DFT results

At the DFT-r2SCAN level, the (111) ISF in boron arsenide (BAs) (space group F4̄3m, no. 216) (hole concentration 10×10²⁰ cm⁻³) (remark: not checked against measurements) shows a fault energy per unit area of 52.6 mJ/m². According to PBEsol + defect scattering theory, a chromium-on-silicon substitution (Cr_Si) in cobalt disilicide (CoSi₂) (space group Fm3̄m, no. 225) (remark: not checked against measurements) has a specific residual resistivity (dilute limit) of 13.9 μΩ cm per at.%. At the LC-ωPBE-D3(BJ)/SMD//B3LYP-D4 level, aqueous Ge-Si scission with HF₂⁻ as the etching species (GeH(GeH₃)₂-SiH₃ cluster for SiGe) (plus 3 explicit H2O, etchant conc. 1 M, proceeding directly with no adduct on a path other than the lowest found) (remark: this method missed its lab check; ωB97M-V's barriers for Ge and SiGe are far above those from measured etch rates) shows a ΔG‡ at 25 °C (maximum rise in G from the reactants or any prior minimum) of 196.1 kJ/mol. At the r2SCAN on r2SCAN+rVV10 geometries level, a surface Ru atom (bonded to 6 Al and 4 Ru, and to Zn of the adsorbate; 0.1 Å above the adsorbate-free surface's top heavy atom; one of 2 alike) beside intact adsorbed ZnMe2 on clean (110) surface of RuAl (adsorption density 1.00 nm⁻²) (remark: at best metastable, as a reacted form is lower) shows a ground-state Bader charge of Ru of -1.65 e and a net Bader charge of the core-ionized ruthenium atom, core-hole charge included of -1.48 e. At the r2SCAN+rVV10 level, one bismuth atom on a free-standing, defect-free hexagonal BN monolayer (remark: not checked against measurements; assumes that the spin changes freely) shows a through-sheet diffusion barrier from where the atom lands of 11.16 eV. At the DD-RSH-CAM level, Y on Zn's site in ZnInGaO4 (space group R3m) shows a nearest-neighbour distance d_NN of Y (neighbour: O), charge +1 of 2.12 Å and a displacement of Y from the lattice site in charge state +1 of 0.01 Å. At the r2SCAN on HSE06 geometries level, Zn on Si's site next to interstitial Cu in diamond cubic Si (space group Fd-3m) (charge 0, spin 1/2, about Cs symmetry, nucleus: Si with 4 Si at 2.35 to 2.36 Å, 3.86 Å from the atom with the most spin, mean of 2 alike) (remark: the isotropic part lacks core polarization) shows a ²⁹Si isotropic hyperfine coupling constant of -12.0 MHz and an anisotropic ²⁹Si hyperfine constant b (A∥ = a + 2b) of -3.62 MHz. At the CCSD(T)//PBE0-D3(BJ) level, the gas-phase reaction CH2ICHO → CH2CHO + I shows a heat of reaction, ΔH, at 298 K of 198.4 kJ/mol.